DFT results

According to r2SCAN, fluorine in an interstitial position paired with titanium replacing hafnium (F_{i}–Ti_{Hf}) in m-HfO2 (lowest-energy configuration for each charge state) (remark: the pair may not be bound; the supercell may bias an open shell's anisotropy; not checked against measurements) has a lowest principal value of the elastic dipole tensor for q = -3, EF = E_VBM (positive = expansive) of 1.5 eV, a middle eigenvalue of the elastic dipole tensor, charge state -3, EF at the valence band maximum (positive for lattice expansion) of 8.8 eV and an elastic dipole tensor, max. principal value (q = -3, EF at VBM, > 0 for expansion) of 13.9 eV.